PTeY2 (R-3m, rhombohedral); r2SCAN-L; D(E) averaged from about 0.4 eV below to about 0.4 eV above E_F: 0.367 states/eV per atom
Ca2GePt2Si (P21, monoclinic); r2SCAN+D3(BJ)+SOC; D(E) averaged from about 0.4 eV below to about 0.4 eV above E_F: 0.256 states/eV per atom; ΔH_mix relative to CaPtSi (P213) and CaPtGe (P213): -3.833 meV/atom
Al6Ge2Rh (P31m, trigonal); OFR2; D(E) averaged from about 0.4 eV below to about 0.4 eV above E_F: 0.225 states/eV per atom
Hf4MnRh3 (P4/mmm, tetragonal), Rh-site Ni (Ni_Rh) (next to 8 Hf and 6 Rh), 1 out of 12; BEEF-vdW; D(E) averaged from about 0.4 eV below to about 0.4 eV above E_F: 0.697 states/eV per atom
Ni2PtRu (P4/mmm, tetragonal), Pt-site Fe (Fe_Pt), 1 out of 8; DFT (PBEsol); D(E) averaged from about 0.4 eV below to about 0.4 eV above E_F: 1.286 states/eV per atom; spin polarization near the Fermi level: -2.40 %; net spin magnetization integrated over the cell: 2.912 μB; largest atomic spin magnetic moment: 2.848 μB
RhPO5 (C2/c); DFT (PBEsol); D(E) averaged from about 0.4 eV below to about 0.4 eV above E_F: 0.540 states/eV per atom; largest atomic spin magnetic moment: 0.000 μB
WPt6Zn (P4/mmm), neutral Pt-on-Zn antisite, 32-atom cell; vdW-DF2; D(E) averaged from about 0.4 eV below to about 0.4 eV above E_F: 0.789 states/eV per atom
MnSnSb2O8 (Cmmm), neutral Sb vacancy, 24-atom cell; AM05 (remark: not the ground state); D(E) averaged from about 0.4 eV below to about 0.4 eV above E_F: 0.273 states/eV per atom; spin polarization near the Fermi level: 71.88 %; net spin magnetization integrated over the cell: 4.982 μB; largest atomic spin magnetic moment: 2.554 μB
Bi2IO4Yb (P4/mmm, tetragonal); LAK; D(E) averaged from about 0.4 eV below to about 0.4 eV above E_F: 0.554 states/eV per atom
PdPt2V (P4/mmm, tetragonal); vdW-DF2; D(E) averaged from about 0.4 eV below to about 0.4 eV above E_F: 1.038 states/eV per atom; spin polarization near the Fermi level: 63.47 %; largest atomic spin magnetic moment: 1.312 μB
ordered Sc1.5Al0.5N (P63/mmc, hexagonal), N-site B (B_N), 1 out of 16; HISS; D(E) averaged from about 0.4 eV below to about 0.4 eV above E_F: 0.241 states/eV per atom
B2MoSc (Amm2, orthorhombic), neutral antisite Sc on the Mo sublattice (Sc_Mo), 28-atom simulation cell; r2SCAN+SOC; D(E) averaged from about 0.4 eV below to about 0.4 eV above E_F: 0.373 states/eV per atom
O3-sodium titanium disulfide, neutral Na interstitial (Na_i), 28-atom simulation cell; HISS; D(E) averaged from about 0.4 eV below to about 0.4 eV above E_F: 0.132 states/eV per atom
Mo3NbSe6Te2 (P3m1, trigonal); vdW-DF-cx; D(E) averaged from about 0.4 eV below to about 0.4 eV above E_F: 0.244 states/eV per atom
Mn2Au3Al (P4mm); r2SCAN meta-GGA; D(E) averaged from about 0.4 eV below to about 0.4 eV above E_F: 0.296 states/eV per atom; spin polarization near the Fermi level: -7.05 %; largest atomic spin magnetic moment: 4.287 μB
ordered Hf0.5Zr1.5S3 (C2/m, monoclinic), S-site Se (Se_S) (site 2 of 2), 1 out of 18; HISS (remark: doubtful: the cells may differ in a second way, such as a distortion that only some of them made, so their differences needn't come from the stated change); D(E) averaged from about 0.4 eV below to about 0.4 eV above E_F: 0.257 states/eV per atom
L12 Ir3V; HSE12; D(E) averaged from about 0.4 eV below to about 0.4 eV above E_F: 0.308 states/eV per atom
BaPt2InSn (P-1), neutral Sn-on-In antisite, 30-atom cell; r2SCAN+SOC; D(E) averaged from about 0.4 eV below to about 0.4 eV above E_F: 0.512 states/eV per atom
rhombohedral Al8Mn5; r2SCAN+rVV10; D(E) averaged from about 0.4 eV below to about 0.4 eV above E_F: 0.479 states/eV per atom; spin polarization near the Fermi level: -24.72 %; largest atomic spin magnetic moment: 3.375 μB
MoS3TaTe (Pm, monoclinic), S-site As (As_S) (site 1 of 6), 1 out of 12; r2SCAN meta-GGA; D(E) averaged from about 0.4 eV below to about 0.4 eV above E_F: 0.463 states/eV per atom
Hf2VS3Se3 (P1), neutral S-on-Hf antisite (next to 4 S and 2 Se), 36-atom cell; DFT-LDA; D(E) averaged from about 0.4 eV below to about 0.4 eV above E_F: 0.361 states/eV per atom; spin polarization near the Fermi level: 63.91 %; net spin magnetization integrated over the cell: 4.029 μB; largest atomic spin magnetic moment: 1.123 μB
LaCuGa (P31m); r2SCAN meta-GGA; D(E) averaged from about 0.4 eV below to about 0.4 eV above E_F: 0.540 states/eV per atom
IrSn2 (Fm-3m, cubic); BLYP; D(E) averaged from about 0.4 eV below to about 0.4 eV above E_F: 0.454 states/eV per atom
RhAuCu4 (F-43m), neutral Cu vacancy, 24-atom cell; r2SCAN meta-GGA; D(E) averaged from about 0.4 eV below to about 0.4 eV above E_F: 0.436 states/eV per atom